First-principles data

Crystal & Symmetry & Case & Method & Result \\
\hline
MgLa2Y & P4/mmm & - & HSE06 & lowest optical phonon at the zone centre (negative if imaginary) -46.50 cm⁻¹ \\
Nb3MoRu2 & Cmmm & +1.5% biaxial strain in the (001) plane & PBEsol & density of states within about 0.2 eV of the Fermi level 0.761 states/eV per atom; energy relative to the unstrained cell 8.139 meV/atom; mean in-plane stress, positive in tension 5.590 GPa \\